- α-cristobalite SiO₂(101) with a single-silanol density of 4.9 nm⁻², reaction O-H* + SiI4 → O-SiI3* + HI (first ligand exchange), 1.63 nm² cell: transition-state theory on HSE06-D3(BJ)//r2SCAN+rVV10 with a ωB97M-V cluster correction (remark: r2SCAN+rVV10 missed its lab check on barriers) decadic logarithm of the rate of passage over the barrier (s⁻¹ per empty site) starting from gas at 1 Torr and 100 °C -4.9, decadic logarithm of the rate of passage over the barrier (s⁻¹ per empty site) starting from gas at 1 Torr and 200 °C -4.1, decadic logarithm of the rate of passage over the barrier (s⁻¹ per empty site) starting from gas at 1 Torr and 300 °C -3.5, decadic logarithm of the rate of passage over the barrier (s⁻¹ per empty site) starting from gas at 1 Torr and 400 °C -3.0, log10 of the first-order rate constant in s⁻¹ for barrier crossing from the adsorbed state at 100 °C -2.9, log10 of the first-order rate constant in s⁻¹ for barrier crossing from the adsorbed state at 200 °C 0.2
- HfO₂ (amorphous, 6.7 surface F per nm²), Cl atom (bonded to 2 F, and to O of the surface) of intact adsorbed ClF3, coverage 0.84 per nm²: r2SCAN on r2SCAN+rVV10 geometries (remark: one small patch, and a learned potential made the glass; the surface is metastable, as it has a lower form; partly dissociated, with a bond stretched by over 18%; at best metastable, as a reacted form is lower; less sure, as electrons probably drifted into a level that the hole pulls down) Bader charge on core-ionised Cl, counting the hole's positive charge 1.18 e, Bader electrons gained by the adsorbate upon core-hole creation (overestimates the charge transfer) 0.52